First-principles data

Within ωB97X-D3(BJ), gaseous Bi(OMe)⁻ (doublet, anion of: methoxobismuth) is found to have a vibrational zero-point energy of 1.090 eV, a lowest harmonic vibrational wavenumber of 102 1/cm and a highest ν$_{harm}$ of 2970 1/cm. gaseous CH2Cl⁻ (singlet, anion of: chloromethyl radical) was studied in ωB97X-D3(BJ), where its vibrational zero-point energy equals 0.615 eV. gaseous Ga(C5Me5)Me2⁺ (doublet, rearranged, cation of: dimethyl(pentamethylcyclopentadienyl)gallium) was studied in ωB97X-D3(BJ), where its vibrational zero-point energy equals 8.008 eV. gaseous TaCl4Br⁺ (doublet, cation of: bromotetrachlorotantalum) was studied in ωB97X-D3(BJ), where its vibrational zero-point energy equals 0.173 eV, its lowest harmonic vibrational wavenumber equals 24 1/cm and its highest ν$_{harm}$ equals 471 1/cm. gaseous FeCp(CO) (name: carbonyl(cyclopentadienyl)iron) was studied in ωB97X-D3(BJ), where its vibrational zero-point energy equals 2.512 eV. Within ωB97X-D3(BJ), gaseous AlF(NH2) (name: amidofluoroaluminium) is found to have a vibrational zero-point energy of 0.748 eV, a lowest harmonic vibrational wavenumber of 214 1/cm and a highest ν$_{harm}$ of 3701 1/cm. gaseous CH2⁺ (doublet, cation of: methylene) was studied in ωB97X-D3(BJ), where its vibrational zero-point energy equals 0.446 eV. gaseous AlH2(OiPr)⁻ (doublet, anion of: dihydrido(isopropoxo)aluminium) was studied in ωB97X-D3(BJ), where its vibrational zero-point energy equals 2.992 eV. Within ωB97X-D3(BJ), gaseous Ir(NH2)2⁻ (singlet, anion of: diamidoiridium) is found to have a vibrational zero-point energy of 1.360 eV and a highest ν$_{harm}$ of 3578 1/cm. gaseous Zn(SiH3)⁻ (singlet, anion of: (silyl)zinc) was studied in ωB97X-D3(BJ), where its vibrational zero-point energy equals 0.564 eV, its lowest harmonic vibrational wavenumber equals 141 1/cm and its highest ν$_{harm}$ equals 1960 1/cm. Within ωB97X-D3(BJ), gaseous SnBrI⁻ (doublet, anion of: bromoiodotin) is found to have a vibrational zero-point energy of 0.027 eV. gaseous GeCl⁺ (singlet, cation of: chlorogermylidyne radical) was studied in ωB97X-D3(BJ), where its vibrational zero-point energy equals 0.033 eV and its harm. freq. equals 526 1/cm. gaseous IrO2I⁻ (doublet, anion of: iododioxoiridium) was studied in ωB97X-D3(BJ), where its vibrational zero-point energy equals 0.163 eV. gaseous MgH(NEtMe) (name: (ethylmethylamido)hydridomagnesium) was studied in ωB97X-D3(BJ), where its vibrational zero-point energy equals 3.130 eV. gaseous MoO2H2⁺ (doublet, rearranged, cation of: dihydridodioxomolybdenum) was studied in ωB97X-D3(BJ), where its vibrational zero-point energy equals 0.634 eV, its lowest harmonic vibrational wavenumber equals 235 1/cm and its highest ν$_{harm}$ equals 3806 1/cm. Within ωB97X-D3(BJ), gaseous MoO2(NH2)2⁻ (doublet, anion of: diamidodioxomolybdenum) is found to have a vibrational zero-point energy of 1.519 eV.